Computed values

ωB97M-V/SMD//B3LYP-D4 with no outer waters run on uncharged aqueous species [NiF3(H2O)3], octahedral, doublet finished: lowest Ni–F Wiberg bond index = 0.40, maximum Ni–F Wiberg bond index = 0.42, minimum Ni–water Wiberg bond order = 0.18, max. WBI(Ni–OH2) = 0.26